Calculated properties

[r2SCAN+U] RbNi(SeO4)2 (R-3): shortest Se–O distance = 1.62 angstrom, shortest Ni–O distance = 1.96 angstrom, shortest Rb–O distance = 3.00 angstrom
[r2SCAN meta-GGA] hexagonal CuAuGa₂O₄ (P6̄m2): shortest Cu–O distance = 1.85 angstrom, shortest Ga–O distance = 1.99 angstrom, shortest Au–O distance = 2.10 angstrom
[r2SCAN+rVV10] rhombohedral K₃Tl₃PbBr₈ (R3̄m): shortest Pb–Br distance = 3.05 angstrom, shortest K–Br distance = 3.25 angstrom, shortest Tl–Br distance = 3.31 angstrom
[r2SCAN+rVV10] monoclinic Ir(SH)S (P2₁/m): shortest H–S distance = 1.40 angstrom, shortest Ir–S distance = 2.36 angstrom
[r2SCAN meta-GGA] tetragonal LaCoGe (P4/nmm): shortest Co–Ge distance = 2.49 angstrom, shortest La–Co distance = 2.99 angstrom
[r2SCAN meta-GGA] tetragonal LaCuPF (P4/nmm): shortest Cu–P distance = 2.41 angstrom, shortest La–F distance = 2.56 angstrom
[r2SCAN meta-GGA] orthorhombic LaAuAl (Imm2): shortest Au–Al distance = 2.69 angstrom, shortest La–Al distance = 3.17 angstrom, shortest La–Au distance = 3.20 angstrom
[r2SCAN meta-GGA] monoclinic Pd₄Pt₃Au₂ (C2/m): Au–Au nearest-neighbor distance = 2.78 angstrom, Pd–Pd nearest-neighbor distance = 2.78 angstrom, Pt–Pt nearest-neighbor distance = 2.78 angstrom
[r2SCAN meta-GGA] tetragonal Pt₂AuGa₂ (P4/mbm): shortest Pt–Ga distance = 2.55 angstrom, Au–Au nearest-neighbor distance = 2.83 angstrom
[r2SCAN meta-GGA] cubic Y₂CuIn (Fm3̄m): shortest Y–Cu distance = 3.15 angstrom, shortest Y–In distance = 3.15 angstrom
[r2SCAN+rVV10] monoclinic Sc₄NIBr₄ (C2/m): shortest Sc–N distance = 2.14 angstrom, shortest Sc–Br distance = 2.69 angstrom, shortest Sc–I distance = 3.07 angstrom
[r2SCAN+U+rVV10] tetragonal K₂VBr₂Cl₄ (I4/m): shortest V–Cl distance = 2.30 angstrom, shortest V–Br distance = 2.52 angstrom, shortest K–Cl distance = 3.26 angstrom
[r2SCAN meta-GGA] LaPd2SnP (P4/nmm): shortest Pd–P distance = 2.37 angstrom, shortest Pd–Sn distance = 2.75 angstrom, shortest La–P distance = 3.20 angstrom
[r2SCAN meta-GGA] tetragonal Mg₂Ir₂Zn (P4/mbm): shortest Ir–Zn distance = 2.48 angstrom, shortest Mg–Ir distance = 2.69 angstrom
[r2SCAN+rVV10] tetragonal C₁₆H₈In₂O₁₀ (I4₁22): shortest H–O distance = 0.96 angstrom, shortest H–C distance = 1.08 angstrom, shortest C–O distance = 1.26 angstrom, C–C nearest-neighbor distance = 1.39 angstrom, shortest In–O distance = 2.11 angstrom
[r2SCAN+rVV10] monoclinic Tl₃Pm₂HoSe₆ (C2/m): shortest Ho–Se distance = 2.86 angstrom, shortest Pm–Se distance = 2.93 angstrom, shortest Tl–Se distance = 3.28 angstrom
[r2SCAN+U] monoclinic LiInWF₆ (C2/c): shortest W–F distance = 1.95 angstrom, shortest Li–F distance = 1.97 angstrom, shortest In–F distance = 2.67 angstrom
[r2SCAN+U] CaZnMn(AsO4)2(OH)·H2O (P1): shortest H–O distance = 1.00 angstrom, shortest As–O distance = 1.66 angstrom, shortest Mn–O distance = 1.90 angstrom, shortest Zn–O distance = 2.03 angstrom, shortest Ca–O distance = 2.39 angstrom
[r2SCAN+U+rVV10] monoclinic CrSbBr₆ (C2): shortest Cr–Br distance = 2.52 angstrom, shortest Sb–Br distance = 2.79 angstrom
[r2SCAN meta-GGA] Th2Tl (I4/mcm): Tl–Tl nearest-neighbor distance = 3.09 angstrom, shortest Th–Tl distance = 3.34 angstrom
[r2SCAN meta-GGA] monoclinic RhPdGa₂ (C2/m): shortest Rh–Ga distance = 2.60 angstrom, shortest Pd–Ga distance = 2.61 angstrom
[r2SCAN meta-GGA] monoclinic LiCa₂PuS₄ (P2/m): shortest Li–S distance = 2.75 angstrom, shortest Pu–S distance = 2.76 angstrom, shortest Ca–S distance = 2.81 angstrom
[r2SCAN+rVV10] GdZrSb (I4/mmm): Zr–Zr nearest-neighbor distance = 3.02 angstrom, shortest Zr–Sb distance = 3.05 angstrom, shortest Gd–Sb distance = 3.13 angstrom
[r2SCAN meta-GGA] orthorhombic Ni₂ZrSi (Cmcm): shortest Ni–Si distance = 2.33 angstrom, shortest Zr–Si distance = 2.66 angstrom